Computed values

| crystal | symmetry | functional | energy of formation [eV per atom] |
|---|---|---|---|
| Co₂Ni₅ | C2/c | r²SCAN+rVV10 | 0.01 |
| Ag₃SbSe₂S₂ | C2 | r²SCAN+rVV10 | -0.14 |
| Hf₄Ir₂In₅ | P2/m | DFT (r2SCAN) | -0.55 |
| Li₄CuAgGe₂ | R3̄m | r²SCAN+rVV10 | -0.30 |
| Zr₄Al₃ | P6/mmm | DFT (r2SCAN) | -0.51 |
| KNa3Al4Se6 | C2/m | r²SCAN+rVV10 | -1.14 |
| Ca₅Ge₂Bi | I4/mcm | r²SCAN+rVV10 | -0.87 |
| YAlSe₃ | Pm | DFT (r2SCAN) | -1.59 |
| Th₃Mn₂Ge₇ | Cmmm | DFT (r2SCAN) | -0.52 |
| FeNiAs₄ | P2₁/c | DFT (r2SCAN) | -0.20 |
| Cu₃AsTe₄ | I4̄2m | DFT (r2SCAN) | -0.07 |
| HfNbB₂ | Amm2 | r²SCAN+rVV10 | -0.84 |